First-principles data

According to r²SCAN+rVV10 with HSE06 band edges, a Mg substitutional on Y (Mg<sub>Y</sub>) in Y<sub>2</sub>Te<sub>3</sub> (R-3m) (under the most favorable growth conditions for the defect) has an energy of defect formation with the Fermi level at the gap centre of 0.70 eV.
According to r²SCAN on a learned potential's paths, O vacancy migration in CaV<sub>2</sub>O<sub>6</sub> (C2/m) (ion charge: -2, path: the easiest) has a migration energy ΔE<sub>m</sub> of 0.24 eV.
At the r²SCAN+rVV10 with HSE06 band edges level, antisite Te on the Zn sublattice (Te<sub>Zn</sub>) in ordered Cd<sub>0.8</sub>Zn<sub>0.2</sub>Te (R3m) shows a luminescence band width at 300 K for capture of a hole by the defect with charge -1 of 0.42 eV.
According to r²SCAN with HSE06 band edges, a N vacancy (V<sub>N</sub>) in orthorhombic ZnSiN<sub>2</sub> (Pna2<sub>1</sub>) (Wyckoff site 4a, x = 0.11, y = 0.15, z = 0.41) (remark: further charges may be stable) has a luminescence band width at 300 K for capture of a hole by the defect with charge 0 of 0.61 eV.